BaBi2B4O10 in P21/c, F on O's site, site 4e at 0.44 0.12 0.41 by r2SCAN with HSE06 band edges → zero-phonon line for hole capture in charge state 0 3.48 eV, relaxation energy for hole capture in charge state 0 1.07 eV, mean energy of the phonons coupled to hole capture by a centre of charge 0 55 meV, lower limit of the Huang-Rhys parameter for hole capture at q = 0 19.4, classical activation barrier to radiationless hole capture at a centre of charge 0 1.36 eV, luminescence band maximum for radiative capture of a hole by the defect with charge 0 2.41 eV
MgCdTe2 in Pmn21, In on Cd's site by DD-RSH-CAM → (+/0) defect level above the top of the valence band 2.26 eV, (+/0) defect level below the bottom of the conduction band 0.64 eV, (0/-) defect level above the top of the valence band 2.27 eV, (0/-) defect level below the bottom of the conduction band 0.64 eV
Zr5SiSb3 in P63/mcm, #193, P at infinite dilution by r2SCAN meta-GGA (remark: it replaces Si; with a chemical potential of -1.56 eV for the replaced atom) → dissolution energy from the elemental solute -2.58 eV
AlB2-type ScB2 in P6/mmm, (10-10) surface, ending in half a plane of Sc over B by r2SCAN meta-GGA → surface energy σ 3.3 J/m2